compound, system, method, remark, result
clean monoclinic HfO2(-111), "reaction SiH3(NiPr2) → SiH3* + NiPr2* (dissociative adsorption), computational cell spanning 1.31 nm^2", r2SCAN+rVV10, this method missed its lab check on barriers; a higher saddle may lie on the way, activation barrier (from the adsorbed state) 0.07 eV; transition-state energy (relative to the separated reactants) -1.41 eV; reverse barrier 0.02 eV; overall barrier (largest rise from any state to a later one) 0.07 eV
H-terminated Si(110) (one H per surface Si atom), "etch step (*Si)(*SiH)2Si• + COF2(g) → (*Si)(*SiH)2SiF + COF(g) (the dangling bond taking F from COF2), lateral cell size: 1.25 nm²", HSE06-D3(BJ)//r2SCAN+rVV10, this method missed its lab check on barriers; semilocal DFT tends to lower or remove radicals' barriers, "activation barrier (from the adsorbed state) 1.41 eV; transition-state energy (relative to the separated reactants) 1.22 eV; reverse barrier (from the adsorbed products) 1.71 eV; overall barrier (largest rise from any state to a later one, desorption included) 1.41 eV"
bare monoclinic ZrO2(-111), "reaction ZnEt* → Zn* + Et* (further dissociation; following ZnEt2 → ZnEt* + Et*; the grafted Zn is bonded to one O of the surface), 1.33 nm² cell", HSE06-D3(BJ)//r2SCAN+rVV10, not checked against measurements; the saddle may be that of another motion, activation barrier 2.09 eV; reverse barrier -0.01 eV; overall barrier (largest rise from any state to a later one) 2.10 eV
Br/Ge(100)-(2×1) with Br-Ge-Ge-Br dimers, "etch step (*Ge)2(*GeBr)GeBr + H2O(g) → (*Ge)2(*GeBr)Ge(OH) + HBr(g) (H2O replacing Br), lateral cell size: 1.28 nm²", HSE06-D3(BJ)//r2SCAN+rVV10 with a ωB97M-V cluster correction, r2SCAN+rVV10 missed its lab check on barriers, "activation barrier (from the adsorbed state) 1.29 eV; transition-state energy (relative to the separated reactants) 0.83 eV; reverse barrier (from the adsorbed products) 0.32 eV; overall barrier (largest rise from any state to a later one, desorption included) 1.29 eV"
α-cristobalite SiO2(101) with 4.9 Q3 silanols (single Si-OH) per nm², "reaction O-WCl4* + H2S → O-WCl3(SH)* + HCl (co-reactant's ligand exchange; following O-H* + WCl5 → O-WCl4* + HCl; the grafted W is bonded to one O and one OH of the surface), 1.63 nm² simulation cell", HSE06-D3(BJ)//r2SCAN+rVV10 with a ωB97M-V cluster correction, r2SCAN+rVV10 missed its lab check on barriers; the saddle may be that of another motion, "activation barrier (from the adsorbed state) 0.78 eV; transition-state energy (relative to the separated reactants) -0.03 eV; reverse barrier (from the adsorbed products) 0.02 eV; overall barrier (largest rise from any state to a later one, desorption included) 0.86 eV"
clean AlN(0001)-2×2 with Al adatoms, "reaction AlCl3(g) → AlCl2* + Cl* (dissociative adsorption; AlCl2 goes to the Al adatom and Cl to the Al rest atom) at an adatom and the nearest rest atom (bare Al and bare Al), 1.00 nm² cell", HSE06-D3(BJ)//r2SCAN+rVV10, r2SCAN+rVV10 missed its lab check on barriers; a barrierless path may exist; a lower path may exist; one fragment hasn't reached its own site; the saddle may be that of another motion, activation barrier (from the adsorbed state) 0.81 eV; transition-state energy (relative to the separated reactants) -2.89 eV
clean (111) surface of Al, "reaction TiCl3* → TiCl2* + Cl* (further dissociation; following TiCl4 → TiCl3* + Cl*; the grafted Ti is bonded to three Al of the surface), 1.10 nm² simulation cell", RPBE//r2SCAN+rVV10, not checked against measurements; a lower path may exist, activation barrier (from the start of the path) 0.48 eV; reverse barrier 0.03 eV
"zinc-blende ZnS(110), with one H2S for each top Zn, a third of them split into SH and H", "reaction S-H* + InMe3 → S-InMe2* + CH4 (first ligand exchange), 1.22 nm² cell", rev-vdW-DF2//r2SCAN+rVV10, r2SCAN+rVV10 missed its lab check on barriers, "activation barrier (from the adsorbed state) 0.24 eV; transition-state energy (relative to the separated reactants) -0.49 eV; reverse barrier (from the adsorbed products) 2.14 eV; overall barrier (largest rise from any state to a later one, desorption included) 0.24 eV"
"hydroxylated Y2O3 (bixbyite) (111), 3.1 bridging OH/nm^2", "reaction O-H* + TiCl4 → O-TiCl3* + HCl (first ligand exchange), 1.94 nm² simulation cell", RPBE//r2SCAN+rVV10, r2SCAN+rVV10 missed its lab check on barriers; a lower path may exist, activation barrier (from the adsorbed state) 0.71 eV; transition-state energy (relative to the separated reactants) -0.50 eV; reverse barrier (from the adsorbed products) 0.06 eV
bare β-Ga2O3(010) surface, "reaction H2 → H* + H* (dissociative adsorption), 1.37 nm² simulation cell", rev-vdW-DF2//r2SCAN+rVV10, r2SCAN+rVV10 missed its lab check on barriers, activation barrier (from the adsorbed state) 0.06 eV; transition-state energy (relative to the separated reactants) -0.12 eV
MgF2 (110) surface, "ligand transfer F* + TiCl4 → Cl* + TiFCl3, which hands Cl to a top Mg atom (originally bonded to 5 F), in-plane supercell area: 1.58 nm2", rev-vdW-DF2//r2SCAN+rVV10, r2SCAN+rVV10 missed its lab check on barriers; no saddle was found; the ligand ends on another atom, activation barrier (from the adsorbed state) 1.29 eV
clean (110) surface of RuO2, "reaction AlMe3 → AlMe2* + Me* (dissociative adsorption), 1.18 nm² simulation cell", r2SCAN+rVV10, this method missed its lab check on barriers; no saddle was found; r2SCAN+rVV10's magnetism here may be an artefact, activation barrier (from the start of the path) 0.00 eV